(101) face of alpha-cristobalite SiO2 carrying 4.9 hydroxyls per square nanometre as single silanols, Fe atom (in FeHS; bonded to S, and to 2 O of the surface) of the adsorbed product of the step O-Fe(C5H5)* + H2S → O-Fe(SH)* + CpH (earlier: FeCp2 binds at O-H and loses Cp as CpH), coverage 0.61 per nm² by r2SCAN ΔSCF on r2SCAN+rVV10 geometries (remark: its lab check passed, but had no case like this; its calibration, in a metal, may not carry over; the product may have lower forms; less sure, as electrons probably drifted into a level that the hole pulls down; about the mean of a spin-split line; functionals disagree widely; less sure for a transition metal in a compound) → EB(Fe 2p3/2) (adsorbate-free surface E_vac = 0, calibrated to one experimental line) 715.71 eV